Calculated properties

With r2SCAN, we obtain for hydrogen interstitial (H_i) in low-density amorphous InGaZnO₄, density 5.53 g/cc (q = -1, H–Ga = 1.67 and 1.97 Å, nearest O at 2.48 Å from H) (remark: a learned potential made the glass; this method's wavenumbers just missed their lab check) a highest harmonic wavenumber of H of 1540 cm-1 and a Bader charge of H of -0.48 e.